- α-cristobalite SiO<sub>2</sub>(101) surface with 4.9 single silanol groups per nm², band of the antisymmetric Hf-O stretch of OH bonded to Hf (mixed with the bend of OH bonded to Hf; one mode per cell) at the reacting site before the step O-Hf(C5H5)(OH)2* + H2O → O-Hf(OH)3* + CpH (earlier: HfCp(NMe2)3 binds at O-H and loses NMe2 as HNMe2, then H2O replaces the grafted group's NMe2 with OH, releasing HNMe2 (twice)), supercell cross-section 1.6 nm²: rev-vdW-DF2 (remark: not checked against measurements) IR intensity per cell from the dynamic dipole normal to the surface 0.9 km/mol